First-principles data

NiH (110) surface [Fm3̄m, #225], 9.1 Å film / LDA / computed electronic band gap: 0.00 eV
Lu₂TaNbO₈ [P2, #3] / HSE06 / computed electronic band gap: 5.10 eV